{"compound": "vertical MgPSe₃/MoSTe heterostructure of monolayers", "method": "r²SCAN+rVV10", "binding energy between the layers [meV/Å²]": 14.6, "interlayer distance [Å]": 3.78, "dipole-induced potential step at the interface [eV]": -0.0367}
{"compound": "pentavanadium trisilicide (101)/Ti₆O(101̄0)", "method": "r²SCAN+rVV10", "work of interfacial separation [J/m²]": 4.54, "minimum interfacial distance [Å]": 2.46, "contact potential difference Φ(V₅Si₃) − Φ(Ti₆O) [eV]": 1.05}
{"compound": "PdHg(101)/ruthenium diantimonide (110), fit 2", "method": "r²SCAN+rVV10", "remark": "this method failed a lab check: work of separation", "work of interfacial separation [J/m²]": 1.34}
{"compound": "yttrium dititanate (110)/gallium antimonide (110)", "method": "r²SCAN+rVV10", "minimum interfacial distance [Å]": 1.95}
{"compound": "tungsten disulfide (0001)/aluminum nitride (0001)A", "method": "r²SCAN+rVV10", "work of interfacial separation [J/m²]": 0.725, "minimum interfacial distance [Å]": 2.58, "interfacial dipole shift [eV]": 0.269}
{"compound": "potassium hexafluorosilicate (110)/yttrium scandate (001)", "method": "r²SCAN+rVV10", "work of interfacial separation [J/m²]": 0.694, "minimum interfacial distance [Å]": 2.34, "interfacial dipole shift [eV]": -1.33}
{"compound": "potassium(110)/hexagonal molybdenum disulfide (0001)", "method": "r²SCAN+rVV10", "minimum interfacial distance [Å]": 3.05, "interfacial dipole shift [eV]": -2.29}
{"compound": "silver thiophosphate (110)/magnesium germanium nitride (100)", "method": "r²SCAN+rVV10", "work of interfacial separation [J/m²]": 0.987, "minimum interfacial distance [Å]": 2.16, "interfacial dipole shift [eV]": 0.642}
{"compound": "PtCoO₂(0001) on calcium pyroniobate (110)", "method": "r²SCAN+rVV10 with HSE06 band edges", "remark": "this method failed a lab check: a barrier's change between two metals on one substrate", "Ec − EF at the interface [eV]": 1.09, "EF − Ev at the interface [eV]": 1.84}
{"compound": "Im-3m Fe(110) on F-43m ZnSe(110)", "method": "r²SCAN+rVV10", "remark": "this method failed a lab check: work of separation", "work of interfacial separation [J/m²]": 1.84}
{"compound": "BaAgP(0001)/Sm₂O₂Te(101), fit 3", "method": "r²SCAN+rVV10", "work of interfacial separation [J/m²]": 1.30, "minimum interfacial distance [Å]": 2.53, "interfacial dipole shift [eV]": -0.559}
{"compound": "tetragonal BaCdAsF", "space_group": "P4/nmm, tetragonal", "method": "HSE06 with spin-orbit coupling where it matters, averaged at 300 K, over all directions", "HSE06 mean hole effective mass mh* [m₀]": 0.55}
{"compound": "ZrMo₂(111)/CoPt(101)", "method": "r²SCAN+rVV10", "work of interfacial separation [J/m²]": 4.92, "minimum interfacial distance [Å]": 2.62, "contact potential difference Φ(ZrMo₂) − Φ(CoPt) [eV]": -0.345}
{"compound": "R-3m KDyS2(10-11) on I-42d CuGaS2(110)", "method": "r²SCAN+rVV10", "work of interfacial separation [J/m²]": 0.386, "minimum interfacial distance [Å]": 2.28, "interfacial dipole shift [eV]": -1.40}
{"compound": "Fm-3m Au(111) on I-42m Ag2BaGeS4(110), fit 3", "method": "r²SCAN+rVV10", "remark": "this method failed a lab check: work of separation", "work of interfacial separation [J/m²]": 1.02}
{"compound": "monoclinic InB₃O₆", "space_group": "C2, monoclinic", "method": "DD-r²SCANH with spin-orbit coupling", "calculated energy band gap [eV]": 7.62}
{"compound": "LiZn(111)/copper(100), fit 4", "method": "r²SCAN+rVV10", "work of interfacial separation [J/m²]": 2.08, "minimum interfacial distance [Å]": 2.25, "contact potential difference Φ(LiZn) − Φ(Cu) [eV]": -1.71}
{"compound": "a-Si₀.₇Sc₀.₃O₁.₈₅–gallium nitride interface", "method": "r²SCAN with hybrid band edges", "remark": "a learned potential made the glass; this method failed a lab check: barrier for electrons", "conduction-edge offset (barrier for electrons) [eV]": 3.34}
{"compound": "F-43m BP(110) on C2/c LuNbO4(110)", "method": "r²SCAN+rVV10", "work of interfacial separation [J/m²]": 1.15, "minimum interfacial distance [Å]": 1.48, "interfacial dipole shift [eV]": 2.13}
{"compound": "L12 Fe₃Ga", "method": "DFT-r2SCAN", "D_calc [g/cm^3]": 8.16, "energy above the convex hull of competing phases [meV/atom]": -26, "cohesive energy (E_coh) [eV/atom]": 4.33, "density of states at the Fermi energy [per eV per atom]": 0.39}
{"compound": "bismuth selenide (0001)/indium monoselenide (0001) [P6̄m2]", "method": "r²SCAN+rVV10", "work of interfacial separation [J/m²]": 0.275, "minimum interfacial distance [Å]": 3.75, "interfacial dipole shift [eV]": -0.0339}
{"compound": "hexagonal molybdenum ditelluride (0001)/lithium oxide (111) heterostructure", "method": "r²SCAN+rVV10 with HSE06 band edges", "valence band discontinuity ΔEv (positive if higher in MoTe₂) [eV]": 0.262, "conduction band discontinuity ΔEc (positive if higher in MoTe₂) [eV]": -5.20}
{"compound": "Fm-3m HfN(100) on Fm-3m Rb2TeCl6(100)", "method": "r²SCAN+rVV10", "minimum interfacial distance [Å]": 2.48, "interfacial dipole shift [eV]": -1.79}
{"compound": "interface of AlAsP (P fraction 0.8125) with AlGaP (Al fraction 0.625) on a (001) AlAs₀.₁₈₇₅P₀.₈₁₂₅ substrate", "method": "HSE06 + SOC", "conduction band discontinuity ΔEc (positive if higher in Al₀.₆₂₅Ga₀.₃₇₅P) [eV]": 0.130, "valence band discontinuity ΔEv (positive if higher in AlAs₀.₁₈₇₅P₀.₈₁₂₅) [eV]": -0.129, "calculated band gap Eg of AlAs₀.₁₈₇₅P₀.₈₁₂₅ [eV]": 2.15, "calculated band gap Eg of Al₀.₆₂₅Ga₀.₃₇₅P [eV]": 2.15}
{"compound": "hafnium diboride (112̄0) on silica(001) [I4̄2d], fit 3", "method": "r²SCAN+rVV10 with HSE06 band edges", "remark": "this method failed a lab check: a barrier's change between two metals on one substrate", "Ec − EF at the interface [eV]": 2.93, "EF − Ev at the interface [eV]": 4.90}
{"compound": "tetragonal dinickel nitride", "space_group": "P4/mmm, tetragonal", "method": "DFT-r2SCAN", "bulk elastic modulus [GPa]": 248}
{"compound": "scandium fluoride (110)/magnesium aluminate (110)", "method": "r²SCAN+rVV10", "work of interfacial separation [J/m²]": 2.15, "minimum interfacial distance [Å]": 1.89, "interfacial dipole shift [eV]": 1.90}
{"compound": "CdS0.875Se0.125/Zn0.4375Cd0.5625S0.6875Te0.3125 on InP(001)", "method": "HSE06 + SOC", "conduction band discontinuity ΔEc (positive if higher in Zn₀.₄₃₇₅Cd₀.₅₆₂₅S₀.₆₈₇₅Te₀.₃₁₂₅) [eV]": 0.348, "calculated band gap Eg of CdS₀.₈₇₅Se₀.₁₂₅ [eV]": 1.96}
{"compound": "interface of In₀.₃₇₅Ga₀.₆₂₅As₀.₄₃₇₅Sb₀.₅₆₂₅ with Al₀.₂₅Ga₀.₇₅As₀.₅Sb₀.₅ on a (001) InAs₀.₈₇₅P₀.₁₂₅ substrate", "method": "HSE06 + SOC", "conduction band discontinuity ΔEc (positive if higher in Al₀.₂₅Ga₀.₇₅As₀.₅Sb₀.₅) [eV]": 0.287, "valence band discontinuity ΔEv (positive if higher in In₀.₃₇₅Ga₀.₆₂₅As₀.₄₃₇₅Sb₀.₅₆₂₅) [eV]": 0.0599, "calculated band gap Eg of In₀.₃₇₅Ga₀.₆₂₅As₀.₄₃₇₅Sb₀.₅₆₂₅ [eV]": 0.355, "calculated band gap Eg of Al₀.₂₅Ga₀.₇₅As₀.₅Sb₀.₅ [eV]": 0.702}
{"compound": "ZrGeTe₄(010)/lanthanum hafnate (110)", "method": "r²SCAN+rVV10", "work of interfacial separation [J/m²]": 0.466, "minimum interfacial distance [Å]": 3.08, "interfacial dipole shift [eV]": 0.0582}
{"compound": "theta-tantalum nitride", "space_group": "P6̄m2, hexagonal", "system": "partner: sapphire(0001), face: (0 0 1)", "method": "r²SCAN+rVV10", "r2SCAN+rVV10 work of adhesion Wad with α-Al₂O₃(0001) [J/m²]": 2.20}
{"compound": "PrCd(111)/SiC₂N₄(111)", "method": "r²SCAN+rVV10", "remark": "this method failed a lab check: work of separation", "work of interfacial separation [J/m²]": 1.50}